Relaxed structures from a DFT study of interstitial S at the 1/2⟨111⟩ edge dislocation in Nb (Im-3m)

They can include metastable forms and reference structures, such as a clean host or a free molecule. Learned potentials proposed many of the starting structures, and made any amorphous part.

The defect in the dipole's cell (Nb414S), relaxed in PBEsol with the first 233 atoms held:
415
Lattice="32.6508 0 0 0.5205 27.8185 -2.6723 0 0 8.0168" pbc="T T T"
Nb 3.41 17.716 -1.375
Nb 6.192 17.789 -1.361
Nb 11.879 22.409 -1.353
Nb 11.954 26.943 -1.353
Nb 9.033 27.004 -1.351
Nb 8.995 17.804 -1.336
Nb 11.789 17.762 -1.32
Nb 6.155 22.422 -1.344
Nb 9.017 22.437 -1.348
Nb 3.171 26.859 -1.346
Nb 6.121 26.969 -1.348
Nb 3.302 5.685 -0.053
Nb 6.39 5.885 -0.086
Nb 0.581 1.146 -0.026
Nb 15.481 1.141 0.003
Nb 3.584 1.307 -0.032
Nb 12.477 1.31 0.004
Nb 6.557 1.438 -0.029
Nb 9.505 1.443 -0.002
Nb 21.5 5.403 -0.008
Nb 24.36 5.384 -0.013
Nb 27.224 5.407 -0.016
Nb 18.624 5.462 0.002
Nb 30.104 5.469 -0.021
Nb 0.351 5.561 -0.037
Nb 15.724 5.557 0.021
Nb 12.765 5.692 0.037
Nb 21.573 10.046 -0.038
Nb 24.371 10.016 -0.019
Nb 27.172 10.042 0.006
Nb 18.805 10.137 -0.041
Nb 29.946 10.129 0.016
Nb 16.091 10.279 -0.03
Nb 32.67 10.267 0.012
Nb 2.693 10.448 0
Nb 13.425 10.468 -0.014
Nb 5.356 10.669 -0.003
Nb 10.761 10.688 -0.009
Nb 8.059 10.792 -0.005
Nb 2.559 15.285 -0.034
Nb 13.566 15.306 0.016
Nb 5.293 15.411 -0.029
Nb 10.831 15.423 0.014
Nb 8.061 15.461 -0.008
Nb 5.227 20.105 -0.019
Nb 8.063 20.132 -0.009
Nb 10.899 20.116 -0.001
Nb 13.863 24.626 -0.031
Nb 5.172 24.683 -0.001
Nb 8.065 24.728 -0.011
Nb 10.952 24.707 -0.021
Nb 9.659 5.895 0.06
Nb 4.67 8.166 1.25
Nb 7.227 8.385 1.241
Nb 17.57 3.249 1.349
Nb 32.135 3.3 1.299
Nb 2.482 3.455 1.286
Nb 5.515 3.633 1.29
Nb 8.533 3.694 1.328
Nb 20.587 7.726 1.312
Nb 23.418 7.691 1.316
Nb 26.255 7.699 1.328
Nb 29.085 7.746 1.334
Nb 17.778 7.8 1.318
Nb 31.895 7.833 1.331
Nb 15.009 7.916 1.344
Nb 2.006 7.959 1.305
Nb 1.711 12.812 1.332
Nb 15.299 12.77 1.318
Nb 4.395 12.996 1.317
Nb 12.624 12.958 1.338
Nb 7.131 13.103 1.322
Nb 9.905 13.091 1.343
Nb 4.333 17.747 1.3
Nb 7.125 17.8 1.319
Nb 9.928 17.796 1.343
Nb 4.239 22.39 1.33
Nb 7.11 22.431 1.327
Nb 9.97 22.432 1.323
Nb 12.837 22.391 1.317
Nb 4.16 26.903 1.324
Nb 12.938 26.906 1.319
Nb 7.095 26.991 1.324
Nb 10.002 26.994 1.32
Nb 14.587 3.4 1.363
Nb 11.556 3.588 1.361
Nb 12.324 8.103 1.392
Nb 9.76 8.363 1.449
Nb 12.713 17.734 1.354
Nb 1.583 1.199 2.643
Nb 4.579 1.356 2.639
Nb 7.54 1.46 2.65
Nb 31.067 5.497 2.647
Nb 1.327 5.598 2.631
Nb 4.307 5.744 2.611
Nb 7.445 5.911 2.619
Nb 22.504 10.029 2.639
Nb 19.723 10.1 2.63
Nb 16.988 10.227 2.637
Nb 3.465 15.334 2.638
Nb 6.213 15.436 2.649
Nb 11.918 24.685 2.648
Nb 13.477 1.254 2.675
Nb 10.491 1.409 2.674
Nb 19.585 5.438 2.669
Nb 22.454 5.392 2.662
Nb 25.314 5.388 2.658
Nb 28.182 5.424 2.655
Nb 16.697 5.521 2.687
Nb 13.761 5.641 2.702
Nb 10.708 5.841 2.738
Nb 25.306 10.019 2.662
Nb 28.101 10.064 2.683
Nb 30.86 10.171 2.688
Nb 0.913 10.322 2.68
Nb 14.311 10.4 2.653
Nb 3.578 10.52 2.668
Nb 11.655 10.622 2.663
Nb 6.257 10.727 2.669
Nb 8.96 10.781 2.669
Nb 14.467 15.253 2.684
Nb 11.748 15.392 2.689
Nb 8.987 15.458 2.673
Nb 6.172 20.118 2.656
Nb 9.008 20.131 2.667
Nb 11.842 20.102 2.672
Nb 3.228 24.626 2.676
Nb 6.139 24.705 2.668
Nb 9.026 24.729 2.659
Nb 5.519 8.267 3.889
Nb 0.478 3.348 3.967
Nb 15.587 3.345 4.031
Nb 3.492 3.516 3.958
Nb 12.568 3.525 4.036
Nb 6.523 3.672 3.973
Nb 9.539 3.677 4.014
Nb 21.529 7.71 3.985
Nb 24.364 7.689 3.992
Nb 27.2 7.711 4.003
Nb 18.711 7.77 3.987
Nb 30.025 7.771 4.008
Nb 0.172 7.871 3.996
Nb 15.926 7.873 4.006
Nb 2.905 8.016 3.965
Nb 13.208 8.029 4.043
Nb 8.07 8.384 3.988
Nb 16.19 12.708 3.986
Nb 32.579 12.689 4.011
Nb 2.602 12.876 4
Nb 13.518 12.897 4.004
Nb 5.299 13.046 3.986
Nb 8.057 13.111 4.001
Nb 10.819 13.059 4.019
Nb 13.632 17.699 4.026
Nb 5.261 17.772 3.977
Nb 8.06 17.805 4
Nb 10.86 17.782 4.021
Nb 5.198 22.408 4.001
Nb 8.063 22.436 3.999
Nb 10.923 22.423 3.994
Nb 5.144 26.94 3.997
Nb 13.928 26.86 3.991
Nb 8.065 27.003 3.995
Nb 10.976 26.972 3.992
Nb 10.613 8.295 4.126
Nb 14.479 1.197 5.348
Nb 2.585 1.254 5.315
Nb 5.571 1.402 5.312
Nb 11.483 1.362 5.349
Nb 8.523 1.462 5.334
Nb 20.543 5.418 5.339
Nb 23.407 5.386 5.333
Nb 26.268 5.395 5.329
Nb 29.142 5.445 5.326
Nb 32.032 5.528 5.313
Nb 2.31 5.639 5.299
Nb 5.342 5.82 5.266
Nb 23.437 10.02 5.318
Nb 26.24 10.027 5.343
Nb 20.645 10.069 5.304
Nb 17.893 10.18 5.306
Nb 15.199 10.337 5.321
Nb 1.804 10.383 5.349
Nb 12.541 10.544 5.335
Nb 4.464 10.599 5.34
Nb 9.86 10.743 5.339
Nb 7.158 10.771 5.339
Nb 1.658 15.23 5.313
Nb 4.376 15.377 5.312
Nb 7.136 15.454 5.328
Nb 4.285 20.088 5.324
Nb 7.117 20.128 5.332
Nb 9.954 20.126 5.343
Nb 12.782 20.083 5.344
Nb 4.203 24.656 5.346
Nb 7.102 24.72 5.337
Nb 9.988 24.722 5.328
Nb 12.888 24.658 5.317
Nb 17.661 5.49 5.352
Nb 14.746 5.596 5.37
Nb 11.752 5.76 5.393
Nb 8.58 5.912 5.356
Nb 29.026 10.093 5.359
Nb 31.768 10.217 5.36
Nb 15.363 15.196 5.351
Nb 9.91 15.445 5.353
Nb 12.66 15.353 5.362
Nb 31.147 3.257 6.648
Nb 1.477 3.4 6.634
Nb 4.504 3.579 6.631
Nb 3.794 8.084 6.621
Nb 6.368 8.347 6.551
Nb 16.581 3.294 6.699
Nb 13.58 3.459 6.709
Nb 10.547 3.64 6.699
Nb 7.53 3.692 6.659
Nb 19.647 7.746 6.658
Nb 22.473 7.699 6.658
Nb 25.31 7.691 6.669
Nb 28.143 7.726 6.677
Nb 16.848 7.834 6.669
Nb 30.961 7.8 6.679
Nb 1.093 7.912 6.66
Nb 14.101 7.968 6.701
Nb 8.903 8.386 6.742
Nb 17.082 12.647 6.652
Nb 0.82 12.751 6.68
Nb 14.409 12.833 6.669
Nb 3.497 12.938 6.667
Nb 11.725 13.014 6.689
Nb 6.211 13.083 6.66
Nb 8.982 13.107 6.681
Nb 11.458 8.194 6.768
Nb 25.295 17.007 -1.365
Nb 27.99 17.173 -1.393
Nb 30.652 17.406 -1.395
Nb 0.682 17.583 -1.394
Nb 27.1 21.975 -1.396
Nb 30.14 22.16 -1.373
Nb 33.056 22.283 -1.368
Nb 3.286 22.369 -1.351
Nb 26.816 26.404 -1.369
Nb 29.818 26.544 -1.35
Nb 14.918 26.814 -1.352
Nb 22.569 17.073 -1.322
Nb 19.897 17.294 -1.309
Nb 17.243 17.496 -1.306
Nb 14.544 17.654 -1.313
Nb 20.511 22.096 -1.298
Nb 17.638 22.24 -1.333
Nb 14.752 22.338 -1.348
Nb 23.885 26.406 -1.346
Nb 20.915 26.494 -1.347
Nb 17.913 26.658 -1.35
Nb 32.834 26.712 -1.35
Nb 23.383 21.939 -0.908
Nb 29.566 19.769 -0.064
Nb 32.291 19.93 -0.06
Nb 28.934 24.281 -0.051
Nb 24.355 0.838 -0.012
Nb 21.439 0.868 -0.003
Nb 27.273 0.876 -0.02
Nb 18.479 0.983 0.003
Nb 30.233 0.992 -0.025
Nb 24.375 14.683 -0.019
Nb 27.137 14.744 -0.01
Nb 21.62 14.771 -0.02
Nb 18.925 14.942 0
Nb 29.844 14.918 -0.025
Nb 16.257 15.133 0.008
Nb 32.521 15.107 -0.034
Nb 24.396 19.352 -0.002
Nb 21.815 19.543 -0.007
Nb 26.952 19.521 0.011
Nb 19.206 19.806 0.031
Nb 2.417 20.039 -0.04
Nb 16.491 19.953 0.02
Nb 13.712 20.056 0.005
Nb 25.867 24.151 -0.034
Nb 19.775 24.352 0.007
Nb 16.802 24.511 -0.019
Nb 31.956 24.464 -0.019
Nb 2.261 24.594 -0.006
Nb 22.786 24.261 0.069
Nb 28.199 22.061 1.239
Nb 23.394 3.106 1.329
Nb 26.283 3.113 1.318
Nb 20.498 3.152 1.341
Nb 29.188 3.182 1.307
Nb 20.688 12.439 1.299
Nb 23.446 12.357 1.31
Nb 26.223 12.366 1.333
Nb 28.977 12.466 1.343
Nb 17.976 12.588 1.306
Nb 31.686 12.627 1.339
Nb 23.482 17.029 1.347
Nb 26.19 17.042 1.29
Nb 28.878 17.264 1.27
Nb 31.546 17.469 1.272
Nb 1.586 17.63 1.282
Nb 24.909 21.887 1.336
Nb 31.148 22.208 1.286
Nb 1.369 22.315 1.311
Nb 15.704 22.311 1.331
Nb 24.872 26.381 1.326
Nb 27.84 26.467 1.299
Nb 18.91 26.604 1.33
Nb 30.837 26.613 1.319
Nb 1.184 26.768 1.323
Nb 15.913 26.764 1.323
Nb 20.794 17.231 1.37
Nb 18.131 17.439 1.369
Nb 15.45 17.607 1.363
Nb 21.533 22.039 1.403
Nb 18.577 22.197 1.354
Nb 21.906 26.458 1.351
Nb 28.256 0.912 2.647
Nb 31.232 1.042 2.644
Nb 22.534 14.728 2.65
Nb 30.741 14.977 2.641
Nb 0.763 15.168 2.637
Nb 22.713 19.504 2.625
Nb 27.847 19.578 2.63
Nb 30.477 19.829 2.604
Nb 0.559 19.968 2.622
Nb 3.35 20.064 2.643
Nb 26.957 24.268 2.581
Nb 29.965 24.367 2.638
Nb 25.324 0.839 2.656
Nb 19.47 0.943 2.673
Nb 22.416 0.853 2.667
Nb 16.48 1.092 2.675
Nb 25.298 14.687 2.66
Nb 28.05 14.793 2.658
Nb 19.823 14.887 2.664
Nb 17.147 15.072 2.678
Nb 25.263 19.355 2.667
Nb 20.113 19.743 2.696
Nb 17.405 19.914 2.7
Nb 14.642 20.029 2.686
Nb 23.874 24.146 2.686
Nb 20.809 24.267 2.696
Nb 17.784 24.455 2.662
Nb 32.938 24.518 2.662
Nb 14.828 24.591 2.65
Nb 26.366 21.951 3.598
Nb 29.775 17.326 3.948
Nb 32.436 17.524 3.947
Nb 29.221 22.113 3.939
Nb 21.468 3.127 4.008
Nb 24.357 3.108 3.996
Nb 27.249 3.133 3.986
Nb 18.551 3.211 4.019
Nb 30.166 3.219 3.978
Nb 24.37 12.349 3.99
Nb 21.602 12.402 3.973
Nb 27.147 12.389 4.01
Nb 18.875 12.533 3.974
Nb 29.886 12.514 4.015
Nb 24.38 17.007 4.001
Nb 21.682 17.15 4.032
Nb 27.107 17.092 3.958
Nb 19.022 17.376 4.036
Nb 16.35 17.557 4.038
Nb 2.496 17.675 3.961
Nb 22.628 21.963 4.044
Nb 19.588 22.147 4.013
Nb 32.088 22.248 3.974
Nb 2.322 22.341 3.991
Nb 16.669 22.277 4.01
Nb 13.788 22.368 3.996
Nb 22.931 26.392 4.02
Nb 25.862 26.409 3.998
Nb 19.929 26.533 4
Nb 28.832 26.505 3.998
Nb 16.914 26.705 3.996
Nb 31.835 26.666 3.997
Nb 2.179 26.816 3.997
Nb 23.388 0.836 5.339
Nb 20.456 0.903 5.348
Nb 26.296 0.858 5.327
Nb 29.242 0.953 5.321
Nb 32.232 1.098 5.319
Nb 23.448 14.697 5.322
Nb 26.225 14.703 5.336
Nb 20.716 14.82 5.33
Nb 28.953 14.847 5.325
Nb 18.038 15.008 5.346
Nb 31.629 15.043 5.313
Nb 23.528 19.388 5.314
Nb 26.146 19.394 5.35
Nb 28.691 19.699 5.289
Nb 31.365 19.88 5.289
Nb 1.484 20.007 5.299
S 24.847 21.564 5.331
Nb 24.868 24.089 5.334
Nb 27.91 24.226 5.305
Nb 18.798 24.4 5.328
Nb 30.943 24.412 5.333
Nb 15.814 24.549 5.324
Nb 1.275 24.554 5.336
Nb 17.481 1.035 5.351
Nb 20.987 19.67 5.356
Nb 18.328 19.861 5.367
Nb 15.572 19.994 5.362
Nb 21.83 24.214 5.363
Nb 22.523 12.374 6.649
Nb 19.778 12.483 6.644
Nb 22.433 3.109 6.675
Nb 25.321 3.109 6.663
Nb 19.529 3.174 6.687
Nb 28.219 3.16 6.654
Nb 25.3 12.351 6.668
Nb 28.065 12.422 6.687
Nb 30.788 12.567 6.687

The defect in the dipole's cell (Nb414S), relaxed in PBEsol with the first 229 atoms held:
415
Lattice="32.6508 0 0 0.5205 27.8185 -2.6723 0 0 8.0168" pbc="T T T"
Nb 3.41 17.716 -1.375
Nb 6.192 17.789 -1.361
Nb 11.879 22.409 -1.353
Nb 11.954 26.943 -1.353
Nb 9.033 27.004 -1.351
Nb 8.995 17.804 -1.336
Nb 11.789 17.762 -1.32
Nb 3.279 22.367 -1.34
Nb 6.155 22.422 -1.344
Nb 9.017 22.437 -1.348
Nb 3.171 26.859 -1.346
Nb 6.121 26.969 -1.348
Nb 3.302 5.685 -0.053
Nb 6.39 5.885 -0.086
Nb 0.581 1.146 -0.026
Nb 15.481 1.141 0.003
Nb 3.584 1.307 -0.032
Nb 12.477 1.31 0.004
Nb 6.557 1.438 -0.029
Nb 9.505 1.443 -0.002
Nb 21.5 5.403 -0.008
Nb 24.36 5.384 -0.013
Nb 27.224 5.407 -0.016
Nb 18.624 5.462 0.002
Nb 30.104 5.469 -0.021
Nb 0.351 5.561 -0.037
Nb 15.724 5.557 0.021
Nb 12.765 5.692 0.037
Nb 21.573 10.046 -0.038
Nb 27.172 10.042 0.006
Nb 18.805 10.137 -0.041
Nb 29.946 10.129 0.016
Nb 16.091 10.279 -0.03
Nb 32.67 10.267 0.012
Nb 2.693 10.448 0
Nb 13.425 10.468 -0.014
Nb 5.356 10.669 -0.003
Nb 10.761 10.688 -0.009
Nb 8.059 10.792 -0.005
Nb 2.559 15.285 -0.034
Nb 13.566 15.306 0.016
Nb 5.293 15.411 -0.029
Nb 10.831 15.423 0.014
Nb 8.061 15.461 -0.008
Nb 5.227 20.105 -0.019
Nb 8.063 20.132 -0.009
Nb 10.899 20.116 -0.001
Nb 5.172 24.683 -0.001
Nb 8.065 24.728 -0.011
Nb 10.952 24.707 -0.021
Nb 9.659 5.895 0.06
Nb 4.67 8.166 1.25
Nb 7.227 8.385 1.241
Nb 17.57 3.249 1.349
Nb 32.135 3.3 1.299
Nb 2.482 3.455 1.286
Nb 5.515 3.633 1.29
Nb 8.533 3.694 1.328
Nb 20.587 7.726 1.312
Nb 23.418 7.691 1.316
Nb 26.255 7.699 1.328
Nb 29.085 7.746 1.334
Nb 17.778 7.8 1.318
Nb 31.895 7.833 1.331
Nb 15.009 7.916 1.344
Nb 2.006 7.959 1.305
Nb 1.711 12.812 1.332
Nb 15.299 12.77 1.318
Nb 4.395 12.996 1.317
Nb 12.624 12.958 1.338
Nb 7.131 13.103 1.322
Nb 9.905 13.091 1.343
Nb 4.333 17.747 1.3
Nb 7.125 17.8 1.319
Nb 9.928 17.796 1.343
Nb 4.239 22.39 1.33
Nb 7.11 22.431 1.327
Nb 9.97 22.432 1.323
Nb 12.837 22.391 1.317
Nb 4.16 26.903 1.324
Nb 12.938 26.906 1.319
Nb 7.095 26.991 1.324
Nb 10.002 26.994 1.32
Nb 14.587 3.4 1.363
Nb 11.556 3.588 1.361
Nb 12.324 8.103 1.392
Nb 9.76 8.363 1.449
Nb 12.713 17.734 1.354
Nb 1.583 1.199 2.643
Nb 4.579 1.356 2.639
Nb 7.54 1.46 2.65
Nb 31.067 5.497 2.647
Nb 1.327 5.598 2.631
Nb 4.307 5.744 2.611
Nb 7.445 5.911 2.619
Nb 19.723 10.1 2.63
Nb 16.988 10.227 2.637
Nb 3.465 15.334 2.638
Nb 6.213 15.436 2.649
Nb 3.344 20.066 2.65
Nb 11.918 24.685 2.648
Nb 13.477 1.254 2.675
Nb 10.491 1.409 2.674
Nb 19.585 5.438 2.669
Nb 22.454 5.392 2.662
Nb 25.314 5.388 2.658
Nb 28.182 5.424 2.655
Nb 16.697 5.521 2.687
Nb 13.761 5.641 2.702
Nb 10.708 5.841 2.738
Nb 28.101 10.064 2.683
Nb 30.86 10.171 2.688
Nb 0.913 10.322 2.68
Nb 14.311 10.4 2.653
Nb 3.578 10.52 2.668
Nb 11.655 10.622 2.663
Nb 6.257 10.727 2.669
Nb 8.96 10.781 2.669
Nb 14.467 15.253 2.684
Nb 11.748 15.392 2.689
Nb 8.987 15.458 2.673
Nb 6.172 20.118 2.656
Nb 9.008 20.131 2.667
Nb 11.842 20.102 2.672
Nb 3.228 24.626 2.676
Nb 6.139 24.705 2.668
Nb 9.026 24.729 2.659
Nb 5.519 8.267 3.889
Nb 30.165 3.218 3.98
Nb 0.478 3.348 3.967
Nb 15.587 3.345 4.031
Nb 3.492 3.516 3.958
Nb 12.568 3.525 4.036
Nb 6.523 3.672 3.973
Nb 9.539 3.677 4.014
Nb 21.529 7.71 3.985
Nb 24.364 7.689 3.992
Nb 27.2 7.711 4.003
Nb 18.711 7.77 3.987
Nb 30.025 7.771 4.008
Nb 0.172 7.871 3.996
Nb 15.926 7.873 4.006
Nb 2.905 8.016 3.965
Nb 13.208 8.029 4.043
Nb 8.07 8.384 3.988
Nb 16.19 12.708 3.986
Nb 32.579 12.689 4.011
Nb 2.602 12.876 4
Nb 13.518 12.897 4.004
Nb 5.299 13.046 3.986
Nb 8.057 13.111 4.001
Nb 10.819 13.059 4.019
Nb 5.261 17.772 3.977
Nb 8.06 17.805 4
Nb 10.86 17.782 4.021
Nb 5.198 22.408 4.001
Nb 8.063 22.436 3.999
Nb 10.923 22.423 3.994
Nb 2.176 26.812 4.002
Nb 5.144 26.94 3.997
Nb 13.928 26.86 3.991
Nb 8.065 27.003 3.995
Nb 10.976 26.972 3.992
Nb 10.613 8.295 4.126
Nb 32.231 1.093 5.322
Nb 14.479 1.197 5.348
Nb 2.585 1.254 5.315
Nb 5.571 1.402 5.312
Nb 11.483 1.362 5.349
Nb 8.523 1.462 5.334
Nb 20.543 5.418 5.339
Nb 23.407 5.386 5.333
Nb 26.268 5.395 5.329
Nb 29.142 5.445 5.326
Nb 32.032 5.528 5.313
Nb 2.31 5.639 5.299
Nb 5.342 5.82 5.266
Nb 20.645 10.069 5.304
Nb 17.893 10.18 5.306
Nb 15.199 10.337 5.321
Nb 1.804 10.383 5.349
Nb 12.541 10.544 5.335
Nb 4.464 10.599 5.34
Nb 9.86 10.743 5.339
Nb 7.158 10.771 5.339
Nb 1.658 15.23 5.313
Nb 4.376 15.377 5.312
Nb 7.136 15.454 5.328
Nb 4.285 20.088 5.324
Nb 7.117 20.128 5.332
Nb 9.954 20.126 5.343
Nb 12.782 20.083 5.344
Nb 4.203 24.656 5.346
Nb 7.102 24.72 5.337
Nb 9.988 24.722 5.328
Nb 12.888 24.658 5.317
Nb 17.661 5.49 5.352
Nb 14.746 5.596 5.37
Nb 11.752 5.76 5.393
Nb 8.58 5.912 5.356
Nb 29.026 10.093 5.359
Nb 31.768 10.217 5.36
Nb 9.91 15.445 5.353
Nb 12.66 15.353 5.362
Nb 31.147 3.257 6.648
Nb 1.477 3.4 6.634
Nb 4.504 3.579 6.631
Nb 3.794 8.084 6.621
Nb 6.368 8.347 6.551
Nb 16.581 3.294 6.699
Nb 13.58 3.459 6.709
Nb 10.547 3.64 6.699
Nb 7.53 3.692 6.659
Nb 19.647 7.746 6.658
Nb 22.473 7.699 6.658
Nb 25.31 7.691 6.669
Nb 28.143 7.726 6.677
Nb 16.848 7.834 6.669
Nb 30.961 7.8 6.679
Nb 1.093 7.912 6.66
Nb 14.101 7.968 6.701
Nb 8.903 8.386 6.742
Nb 0.82 12.751 6.68
Nb 14.409 12.833 6.669
Nb 3.497 12.938 6.667
Nb 11.725 13.014 6.689
Nb 6.211 13.083 6.66
Nb 8.982 13.107 6.681
Nb 11.458 8.194 6.768
Nb 25.304 17.042 -1.373
Nb 27.989 17.207 -1.38
Nb 30.646 17.407 -1.381
Nb 0.682 17.579 -1.385
Nb 23.806 21.894 -1.399
Nb 23.892 26.348 -1.351
Nb 20.92 26.486 -1.359
Nb 17.911 26.661 -1.359
Nb 14.911 26.818 -1.355
Nb 22.563 17.056 -1.312
Nb 19.891 17.294 -1.321
Nb 17.236 17.489 -1.314
Nb 14.538 17.651 -1.315
Nb 27.185 22.009 -1.285
Nb 20.557 22.09 -1.337
Nb 17.607 22.242 -1.335
Nb 30.175 22.174 -1.322
Nb 14.739 22.341 -1.348
Nb 33.064 22.282 -1.343
Nb 26.828 26.403 -1.326
Nb 29.831 26.57 -1.329
Nb 32.839 26.723 -1.338
Nb 21.844 19.589 -0.052
Nb 24.348 0.806 -0.011
Nb 21.446 0.851 -0.008
Nb 27.262 0.874 -0.011
Nb 18.486 0.987 -0.008
Nb 30.231 1.005 -0.014
Nb 24.371 10.012 -0.019
Nb 24.377 14.691 -0.019
Nb 21.625 14.778 -0.026
Nb 27.136 14.763 -0.009
Nb 18.923 14.941 -0.011
Nb 29.845 14.918 -0.019
Nb 16.253 15.13 0.006
Nb 32.52 15.106 -0.03
Nb 24.401 19.389 -0.029
Nb 26.953 19.546 0.023
Nb 19.207 19.804 -0.003
Nb 29.571 19.773 -0.025
Nb 16.478 19.949 0.012
Nb 32.294 19.922 -0.038
Nb 2.418 20.034 -0.03
Nb 13.707 20.055 0.006
Nb 22.858 24.126 -0.008
Nb 25.885 24.113 -0.02
Nb 19.782 24.347 -0.04
Nb 28.965 24.309 0.015
Nb 16.78 24.517 -0.028
Nb 31.974 24.478 0.004
Nb 2.264 24.596 0.002
Nb 13.849 24.632 -0.027
Nb 20.507 3.145 1.341
Nb 23.397 3.093 1.328
Nb 26.275 3.109 1.317
Nb 29.184 3.189 1.31
Nb 20.691 12.44 1.296
Nb 23.447 12.356 1.309
Nb 26.223 12.369 1.335
Nb 28.975 12.467 1.344
Nb 17.977 12.586 1.304
Nb 31.685 12.625 1.34
Nb 23.464 17.048 1.336
Nb 26.203 17.037 1.279
Nb 20.787 17.236 1.344
Nb 28.884 17.262 1.291
Nb 31.542 17.463 1.286
Nb 1.586 17.627 1.291
Nb 21.553 22.04 1.264
Nb 28.185 22.055 1.31
Nb 18.58 22.205 1.297
Nb 31.151 22.211 1.306
Nb 1.374 22.312 1.322
Nb 15.697 22.313 1.317
Nb 24.871 26.339 1.331
Nb 21.93 26.424 1.308
Nb 27.839 26.458 1.339
Nb 18.92 26.608 1.31
Nb 30.84 26.62 1.337
Nb 1.19 26.771 1.331
Nb 15.911 26.77 1.315
Nb 18.13 17.434 1.351
Nb 15.444 17.604 1.358
Nb 24.864 21.887 1.355
Nb 22.503 10.025 2.638
Nb 22.532 14.724 2.643
Nb 30.738 14.973 2.647
Nb 0.763 15.165 2.641
Nb 22.717 19.534 2.608
Nb 20.098 19.741 2.641
Nb 30.487 19.816 2.636
Nb 0.563 19.962 2.636
Nb 20.772 24.309 2.611
Nb 17.778 24.478 2.632
Nb 14.829 24.597 2.646
Nb 22.419 0.825 2.666
Nb 25.317 0.815 2.663
Nb 19.48 0.943 2.665
Nb 28.246 0.916 2.663
Nb 16.484 1.095 2.674
Nb 31.229 1.051 2.652
Nb 25.305 10.012 2.663
Nb 25.301 14.691 2.66
Nb 28.05 14.795 2.661
Nb 19.823 14.88 2.656
Nb 17.148 15.066 2.672
Nb 25.323 19.292 2.654
Nb 27.872 19.591 2.682
Nb 17.401 19.905 2.672
Nb 14.641 20.025 2.681
Nb 23.85 24.112 2.664
Nb 26.959 24.205 2.65
Nb 29.981 24.38 2.666
Nb 32.948 24.524 2.67
Nb 21.474 3.12 4.01
Nb 24.355 3.091 3.996
Nb 27.24 3.131 3.986
Nb 18.557 3.213 4.018
Nb 21.603 12.398 3.97
Nb 24.374 12.35 3.99
Nb 27.147 12.39 4.01
Nb 18.876 12.53 3.972
Nb 29.883 12.514 4.017
Nb 24.382 16.984 3.99
Nb 21.662 17.148 4.003
Nb 27.103 17.129 3.979
Nb 29.771 17.328 3.971
Nb 19.004 17.356 4.016
Nb 16.343 17.546 4.029
Nb 32.435 17.519 3.961
Nb 2.498 17.672 3.965
Nb 13.625 17.693 4.028
S 24.381 21.174 3.978
Nb 22.188 21.985 3.986
Nb 26.582 21.966 3.999
Nb 19.45 22.148 3.987
Nb 29.31 22.116 4.002
Nb 32.106 22.249 3.994
Nb 2.324 22.341 3.999
Nb 16.654 22.28 3.995
Nb 13.789 22.368 3.992
Nb 25.851 26.346 4.026
Nb 22.913 26.362 3.974
Nb 28.84 26.521 4.014
Nb 19.915 26.553 3.985
Nb 16.909 26.721 3.986
Nb 31.841 26.677 4.01
Nb 23.39 0.808 5.339
Nb 26.288 0.835 5.336
Nb 20.468 0.895 5.338
Nb 17.485 1.043 5.342
Nb 29.235 0.954 5.336
Nb 23.436 10.014 5.317
Nb 26.24 10.023 5.344
Nb 23.455 14.698 5.319
Nb 26.226 14.716 5.338
Nb 20.714 14.815 5.322
Nb 28.944 14.86 5.329
Nb 18.032 14.997 5.341
Nb 31.624 15.043 5.319
Nb 23.46 19.295 5.314
Nb 20.912 19.632 5.313
Nb 28.675 19.713 5.347
Nb 31.371 19.877 5.317
Nb 1.481 20 5.311
Nb 24.899 24.105 5.331
Nb 21.789 24.228 5.338
Nb 18.768 24.417 5.323
Nb 1.279 24.558 5.346
Nb 15.808 24.562 5.321
Nb 15.36 15.19 5.353
Nb 26.061 19.52 5.367
Nb 18.288 19.847 5.353
Nb 15.559 19.989 5.356
Nb 27.974 24.278 5.381
Nb 30.971 24.439 5.36
Nb 22.527 12.376 6.646
Nb 19.782 12.482 6.642
Nb 22.437 3.1 6.677
Nb 25.314 3.094 6.665
Nb 19.535 3.177 6.687
Nb 28.209 3.158 6.656
Nb 25.302 12.354 6.671
Nb 28.062 12.43 6.687
Nb 17.081 12.643 6.654
Nb 30.785 12.569 6.687
